When the gas-phase dissociative electron attachment e⁻ + GeH(NH2)3 → Ge(NH2)3 + H⁻ is calculated with CCSD(T)//ωB97X-D3(BJ) (remark: not checked against measurements), the 0 K thermochemical threshold energy is 2.79 eV. When the reaction H* → H(g) (desorption of a radical) at a surface As adatom on otherwise clean GaAs(111)B-2×2 (next to an unterminated As atom, 1.66 nm² supercell) is calculated with r2SCAN+rVV10 (remark: not checked against measurements; the surface rearranged as it relaxed), the E_desorption is 1.29 eV. We ran optB88-vdW//rev-vdW-DF2 on Co/Si-terminated CoSi(100) with adsorbed CH3CH2CH3 (remark: the same calculation in rev-vdW-DF2 missed its lab check) and found that its adsorption energy (negative values indicate binding) is -0.54 eV and its ΔE_form (ref. CH4(g) and H2(g)) is 0.79 eV. We ran rev-vdW-DF2//r2SCAN+rVV10 on the reaction O-H* + PH2(tBu) → O-PH2* + isobutane (PH2(tBu) = (tert-butyl)phosphine) on a-Al2O3 (7.2 OH/nm²) (1.11 nm² periodic slab model) (remark: not checked against measurements; one patch of a glass that a learned potential made; other bonds change too; the slab has a lower form) and found that its energy of the adsorbed products relative to the separated reactants is -0.87 eV, its ΔE, separated reactants → separated products is -0.50 eV and its by-product desorption energy is 0.36 eV.